Simulation summary

We ran PW91 on a two-dimensional structure of Bi2GaSbTe6 (remark: doubtful: it includes the strain energy of another functional's geometry) and found that its mixing energy relative to isostructural Bi3SbTe6 and Ga3SbTe6 sheets is 36.33 meV per atom.